According to MS-PBEl, KSnFI2 in #11 (biaxial ε∥ = +3%, (001) plane) has a calculated bandgap energy of 2.65 eV.